Computed values

According to r²SCAN, interstitial As at the Frank partial of interstitial type in Si (Fd-3m) (Burgers vector 1/3⟨111⟩, line along ⟨110⟩, fault plane (111), core structure: 5/7 ring, with every atom fourfold, one defect per 15.4 Å of line) has a shortest interatomic distance from As in the bulk crystal (charge state 0) of 2.26 Å, a q_Löwdin(As), bulk, defect charge 0 of -0.04 e, a Hirshfeld μ(As), bulk site, charge state 0 of 0.35 μB and a V_rel in bulk (charge state 0) of 19.9 Å³.